Within PBEsol, the TiRhCu2 (100) surface (space group No. 139) (5.3 Å thick) is found to have an electronic density of states near the Fermi level (within about 0.2 eV) of 0.786 states/eV per atom.

the FeCo4Ni7 (001) surface (space group No. 2) (18.0 Å thick) was studied in BEEF-vdW, where its electronic density of states near the Fermi level (within about 0.2 eV) equals 1.077 states/eV per atom, its spin polarisation near the Fermi level equals -72.78 % and its maximum atom-resolved spin moment equals 2.763 μ_B.

Within LDA, ScAsTe (space group No. 129) is found to have an electronic density of states near the Fermi level (within about 0.2 eV) of 0.346 states/eV per atom.

Within PBEsol, the VTiSi4 (110) surface (space group No. 22) (6.0 Å thick) is found to have an electronic density of states near the Fermi level (within about 0.2 eV) of 0.626 states/eV per atom, a spin polarisation near the Fermi level of 24.23 % and a maximum atom-resolved spin moment of 1.045 μ_B.

Within MVS, a (110) film of ZrAg4 (about 14 Å thick ({210} on the underlying cubic axes), with Au for the outermost Ag) is found to have an electronic density of states near the Fermi level (within about 0.2 eV) of 0.408 states/eV per atom.

Within PBEsol, NpAsTe (space group P4/nmm) is found to have an electronic density of states near the Fermi level (within about 0.2 eV) of 2.632 states/eV per atom, a spin polarisation near the Fermi level of 92.60 % and a maximum atom-resolved spin moment of 3.385 μ_B.

the bcc gold (311) surface (3.4 Å thick) was studied in r²SCAN+SOC, where its electronic density of states near the Fermi level (within about 0.2 eV) equals 0.388 states/eV per atom.

Within TM, the (100) surface of HfMn2P2 (space group I4/mmm) (7.6 Å film) (remark: doubtful) is found to have an electronic density of states near the Fermi level (within about 0.2 eV) of 0.802 states/eV per atom, a spin polarisation near the Fermi level of -17.46 % and a maximum atom-resolved spin moment of 2.871 μ_B.

A (110) film of Ag3CuAl2 (about 9 Å thick (on the ordered crystal's own axes), with Ir for the outermost Ag) was studied in r²SCAN (remark: doubtful), where its electronic density of states near the Fermi level (within about 0.2 eV) equals 0.462 states/eV per atom.

the Zr5TiZn4 (110) surface (space group No. 123) (9.2 Å thick) was studied in optB88-vdW, where its electronic density of states near the Fermi level (within about 0.2 eV) equals 0.994 states/eV per atom.

Within HSE06, GaAl2C (space group No. 194) is found to have an electronic density of states near the Fermi level (within about 0.2 eV) of 0.135 states/eV per atom.

Within LDA, SnGeSe4 (space group No. 10) is found to have an electronic density of states near the Fermi level (within about 0.2 eV) of 0.191 states/eV per atom.

Within PBEsol, the YNi2Sb2 (100) surface (space group No. 129) (4.4 Å thick) is found to have an electronic density of states near the Fermi level (within about 0.2 eV) of 0.623 states/eV per atom.

Within LDA, the IrAl3 (010) surface (space group No. 63) (9.5 Å thick) is found to have an electronic density of states near the Fermi level (within about 0.2 eV) of 0.480 states/eV per atom.

Within r²SCAN+D3(BJ), the VB3 (11-20) surface (space group No. 166) (4.4 Å thick) is found to have an electronic density of states near the Fermi level (within about 0.2 eV) of 0.317 states/eV per atom.

the LaZnSi (11-20) surface (space group No. 187) (4.2 Å thick) was studied in PBEsol, where its electronic density of states near the Fermi level (within about 0.2 eV) equals 1.061 states/eV per atom.

A (101) thin film of Mg2HfZn3 (roughly 12 Å in thickness, a {310} face of the cubic parent, outermost magnesium substituted with indium) was studied in optB88-vdW, where its electronic density of states near the Fermi level (within about 0.2 eV) equals 0.530 states/eV per atom.

Within r²SCAN, a (10-11)-oriented surface of copper (Cu) (space group No. 166) (10.8 Å thick) is found to have an electronic density of states near the Fermi level (within about 0.2 eV) of 0.288 states/eV per atom.

Within r²SCAN, the Ba2Sr2Zn (101) surface (space group No. 139) (12.1 Å thick) is found to have an electronic density of states near the Fermi level (within about 0.2 eV) of 1.399 states/eV per atom.

Within HSE06, a (11-20) thin film of NiSn (thickness ~14 Å, Sb replacing the outermost Sn atoms) (remark: doubtful) is found to have an electronic density of states near the Fermi level (within about 0.2 eV) of 0.467 states/eV per atom.

Pt2AuSn4 (space group No. 166) was studied in HSE06, where its electronic density of states near the Fermi level (within about 0.2 eV) equals 0.272 states/eV per atom.

Within r²SCAN+rVV10, the Ir3Ni (110) surface (space group No. 123) (7.6 Å thick) is found to have an electronic density of states near the Fermi level (within about 0.2 eV) of 1.523 states/eV per atom.

Within HSE06, Ni4Cu5 (space group No. 139) (remark: doubtful: the cells may be in different spin or electronic states, so their differences needn't come from the stated change) is found to have an electronic density of states near the Fermi level (within about 0.2 eV) of 0.295 states/eV per atom, a spin polarisation near the Fermi level of -27.87 % and a maximum atom-resolved spin moment of 0.755 μ_B.

A (110) thin film of Hf3MoRu2 (thickness ~11 Å, Ir replacing the outermost Ru atoms) was studied in PBEsol, where its electronic density of states near the Fermi level (within about 0.2 eV) equals 0.892 states/eV per atom.

the Ta5W3 (110) surface (space group No. 123) (11.4 Å thick) was studied in HSE06, where its electronic density of states near the Fermi level (within about 0.2 eV) equals 0.650 states/eV per atom.

the Pd5Au4Bi (110) surface (space group No. 123) (7.1 Å thick) was studied in HISS, where its electronic density of states near the Fermi level (within about 0.2 eV) equals 0.316 states/eV per atom.

Within r²SCAN, Sr2CuOsO6 (space group I4/m) (remark: doubtful) is found to have an electronic density of states near the Fermi level (within about 0.2 eV) of 0.330 states/eV per atom and a spin polarisation near the Fermi level of 69.33 %.

Within LDA, Ag6Cu (space group R-3) is found to have an electronic density of states near the Fermi level (within about 0.2 eV) of 0.262 states/eV per atom.

the WCuAl (0001) surface (space group No. 151) (6.4 Å thick) was studied in HSE06, where its electronic density of states near the Fermi level (within about 0.2 eV) equals 0.474 states/eV per atom.

Within HISS, the (110) surface of YAg2In (space group Fm-3m) (7.3 Å film) is found to have an electronic density of states near the Fermi level (within about 0.2 eV) of 0.442 states/eV per atom.

The (110) surface of CaMgY2 (space group P4/mmm) (5.3 Å film) was studied in HSE06, where its electronic density of states near the Fermi level (within about 0.2 eV) equals 0.695 states/eV per atom.

the CoCu2Al3 (11-20) surface (space group No. 156) (6.8 Å thick) was studied in r²SCAN, where its electronic density of states near the Fermi level (within about 0.2 eV) equals 0.424 states/eV per atom and its maximum atom-resolved spin moment equals 1.656 μ_B.